trigonal Si5H3Cl (P3, #143) (temperature: 300, doping: 20) was studied in scattering in proportion to the density of states in r2SCAN, where its thermoelectric power for 10²⁰ electrons/cm³ at 300 K assuming a relaxation time inversely proportional to the density of states equals -214 μV K⁻¹ and its Seebeck coefficient α at 300 K for 10²⁰ cm⁻³ hole doping with relaxation time τ ∝ 1/DOS equals 156 μV K⁻¹.
Ba2Mn2SbAsF2 (P4mm) was studied in DFT (r2SCAN), where its magnetic moment per atom equals 0.00 μB/atom.
orthorhombic Ca2HfTe4 (Cmmm, #65) was studied in DFT (r2SCAN), where its magnetic moment per atom equals 0.00 μB/atom.
NaLuF4 (I41/amd) was studied in DFT (r2SCAN), where its cell volume per atom equals 12.5 Å3/atom.
Within hybrid DFT (HSE06), hexagonal MgCN2 (P63/mmc, #194) is found to have a computed minimum direct band gap of 5.39 eV.
Within DFT (r2SCAN), Nb2MoO3 (P4/mmm) is found to have a highest magnetic moment on any atom of 0.65 Bohr magnetons, a saturation magnetisation μ_0M_s of 0.00 T, an absolute DOS spin polarization at EF of 0.0 % and an energy by which FM order is favored over the best competing order of -47 meV per magnetic atom.
trigonal Zr2N2Se (P-3m1, #164) (temperature: 300) was studied in Boltzmann equation in PET-MAD (on a structure that the potential relaxed and DFT didn't), where its phonon mean free path at 50% cumulative lattice thermal conductivity at 300 K (BTE, machine-learning potential) equals 34.5 nm.
Within DFT (r2SCAN), hexagonal Ba3Te2O9 (P63/mmc, #194) is found to have a magnetic moment per atom of 0.00 μB/atom.